two-atom system of uncharged Hf and W in free space, ΔE = E_pair − ΣE_atom, lowest electronic state identified; scalar-relativistic ωB97M-V (remark: not checked against measurements; lacks spin-orbit coupling, which matters here); interaction energy at a separation of 1.1 Å 153.2 eV; interaction energy at a separation of 1.2 Å 92.14 eV; interaction energy at a separation of 1.3 Å 55.05 eV; interaction energy at a separation of 1.4 Å 32.27 eV; interaction energy at a separation of 1.5 Å 18.38 eV; interaction energy at a separation of 1.6 Å 10.13 eV
two-atom system of uncharged F and Ar in free space, ΔE = E_pair − ΣE_atom, lowest electronic state identified; scalar-relativistic LDA (remark: not checked against measurements); interaction energy at a separation of 1.4 Å 4.490 eV; interaction energy at a separation of 1.5 Å 2.595 eV; interaction energy at a separation of 1.6 Å 1.299 eV; interaction energy at a separation of 1.8 Å -0.077 eV; interaction energy at a separation of 2 Å -0.528 eV; interaction energy at a separation of 2.2 Å -0.573 eV
an isolated pair of neutral He and Ru atoms, lowest electronic state found, relative to the separate atoms; scalar-relativistic MP2 (remark: not checked against measurements); interaction energy at a separation of 1.4 Å 2.193 eV; interaction energy at a separation of 1.5 Å 1.511 eV; interaction energy at a separation of 1.6 Å 1.118 eV; interaction energy at a separation of 1.8 Å 0.763 eV; interaction energy at a separation of 2 Å 0.507 eV; interaction energy at a separation of 2.2 Å 0.324 eV
an isolated pair of neutral Cr and Pt atoms, lowest electronic state found, relative to the separate atoms; scalar-relativistic r²SCAN (remark: not checked against measurements; lacks spin-orbit coupling, which matters here); interaction energy at a separation of 1 Å 144.2 eV; interaction energy at a separation of 1.1 Å 87.38 eV; interaction energy at a separation of 1.2 Å 53.00 eV; interaction energy at a separation of 1.3 Å 31.77 eV; interaction energy at a separation of 1.4 Å 18.64 eV; interaction energy at a separation of 1.5 Å 10.14 eV